At the SOGGA level, a neutral V_{Ga} center (4-fold site) in tetragonal Ca-Ag-Ga compound CaAg₂Ga₂ (space group P4/nmm, no. 129) (calculated in a cell of 30 atoms) shows a near-Fermi-level density of states (DOS, window half-width ≈ 0.4 eV) of 0.467 states/eV per atom. At the r2SCAN level, W substituting for Mo in ScHfMo4 (space group F-43m) (1 in 16) shows a near-Fermi-level density of states (DOS, window half-width ≈ 0.4 eV) of 0.783 states/eV per atom.